{"formula": "Y2ScRuGa3Ge2", "sg": "Amm2", "xc": "r2SCAN", "compression modulus [GPa]": 98}
{"formula": "ScIn₇", "sg": "Fm3̄m", "xc": "r2SCAN", "compression modulus [GPa]": 52}
{"formula": "MgTi₂", "sg": "Cmcm", "xc": "r2SCAN", "compression modulus [GPa]": 77}
{"formula": "LiLuF₄", "sg": "I4₁/a", "xc": "r2SCAN", "compression modulus [GPa]": 93, "experiment": "bulk modulus = 85 GPa (scheelite, 298 K, Birch-Murnaghan fit, synchrotron powder XRD)"}
{"formula": "ZrCrGe", "sg": "Pnma", "xc": "r2SCAN", "compression modulus [GPa]": 122}
{"formula": "La₂Co₄InGe₃", "sg": "P4̄m2", "xc": "r2SCAN", "compression modulus [GPa]": 87}
{"formula": "EuHgPb", "sg": "P6₃mc", "xc": "r2SCAN", "compression modulus [GPa]": 43}
{"formula": "SrAuSb", "sg": "P6₃/mmc", "xc": "r2SCAN+rVV10", "compression modulus [GPa]": 57}